When Pd substituting for Pt in IrPtCuAl (space group F-43m) (1 in 8) is calculated with PBEsol+DMFT, the largest persistent d-electron local moment in the paramagnet is 0.005 μ_B and the largest instantaneous d-shell magnetic moment is 0.700 μ_B.

We ran PBEsol+DMFT on BCo$_3$Sn (space group Pm$\bar{3}$m, no. 221) and found that its largest persistent d-electron local moment in the paramagnet is 0.218 μ_B, its largest instantaneous d-shell magnetic moment is 1.399 μ_B and its QP mass enhancement is 1.578.

We ran PBEsol+DMFT on an Ag substitutional on Pt (next to 8 Pt and 4 V) in VCrPt$_6$ intermetallic (space group P4/mmm, no. 123) (1 in every 24 substituted) and found that its largest persistent d-electron local moment in the paramagnet is 3.779 μ_B and its largest instantaneous d-shell magnetic moment is 3.961 μ_B.

We ran PBEsol+DMFT on RuB (space group Immm) and found that its largest persistent d-electron local moment in the paramagnet is 0.043 μ_B, its largest instantaneous d-shell magnetic moment is 1.512 μ_B and its QP mass enhancement is 1.141.

We ran PBEsol+DMFT on a neutral Fe-on-Pt antisite (site 1 of 4) in Zr2FePt9 (space group P4/mmm) (24-atom cell) (remark: not the ground state) and found that its largest persistent d-electron local moment in the paramagnet is 3.025 μ_B and its largest instantaneous d-shell magnetic moment is 3.136 μ_B.

We ran PBEsol+DMFT on the (001) facet of TiCuSb (titanium copper antimonide) (space group I4/mmm, no. 139) (13.4 Å thick film) and found that its largest persistent d-electron local moment in the paramagnet is 0.432 μ_B, its largest instantaneous d-shell magnetic moment is 1.709 μ_B and its QP mass enhancement is 1.326.

We ran PBEsol+DMFT on Co substituting for Fe in ScFe4Ga (space group F-43m) (1 in 16) and found that its largest persistent d-electron local moment in the paramagnet is 1.504 μ_B and its largest instantaneous d-shell magnetic moment is 2.219 μ_B.

When Zr$_3$TiO$_8$ (zirconium titanium oxide) (space group I$\bar{4}$2m, no. 121) is calculated with PBEsol+DMFT, the largest persistent d-electron local moment in the paramagnet is 0.046 μ_B and the largest instantaneous d-shell magnetic moment is 1.182 μ_B.

We ran PBEsol+DMFT on RbFeGaF6 (space group P312) and found that its largest persistent d-electron local moment in the paramagnet is 3.923 μ_B and its largest instantaneous d-shell magnetic moment is 3.932 μ_B.

When a neutral Al-on-Ga antisite defect in CrGaAl$_2$ intermetallic (space group I4/mmm, no. 139) (32-site supercell) is calculated with PBEsol+DMFT, the largest persistent d-electron local moment in the paramagnet is 1.685 μ_B and the largest instantaneous d-shell magnetic moment is 2.493 μ_B.

When a C substitutional on P in Co$_2$PSiY (space group I4mm, no. 107) (1 in every 5 substituted) is calculated with PBEsol+DMFT, the largest persistent d-electron local moment in the paramagnet is 0.249 μ_B and the largest instantaneous d-shell magnetic moment is 1.399 μ_B.

When the (100) facet of Co$_3$PtPd$_2$ intermetallic (space group C2/m, no. 12) (10.9 Å thick film) is calculated with PBEsol+DMFT, the largest persistent d-electron local moment in the paramagnet is 1.845 μ_B and the largest instantaneous d-shell magnetic moment is 1.964 μ_B.

When the (11$\bar{2}$0) facet of Co$_3$Ni intermetallic (space group R$\bar{3}$m, no. 166) (4.9 Å thick film) is calculated with PBEsol+DMFT, the largest persistent d-electron local moment in the paramagnet is 1.411 μ_B, the largest instantaneous d-shell magnetic moment is 1.808 μ_B and the QP mass enhancement is 3.315.

When TaV$_3$Cr$_2$Co$_2$ intermetallic (space group I4mm, no. 107) is calculated with PBEsol+DMFT, the largest persistent d-electron local moment in the paramagnet is 0.462 μ_B, the largest instantaneous d-shell magnetic moment is 1.895 μ_B and the QP mass enhancement is 1.510.

When a Sb substitutional on Se (next to 2 Mn) in CsGdMnSe$_3$ (cesium gadolinium manganese selenide) (space group Cmcm, no. 63) (1 in every 18 substituted) is calculated with PBEsol+DMFT (remark: not the ground state), the largest persistent d-electron local moment in the paramagnet is 4.713 μ_B and the largest instantaneous d-shell magnetic moment is 4.745 μ_B.

We ran PBEsol+DMFT on β′-Cu$_4$Ti and found that its largest persistent d-electron local moment in the paramagnet is 0.236 μ_B, its largest instantaneous d-shell magnetic moment is 1.687 μ_B and its QP mass enhancement is 1.189.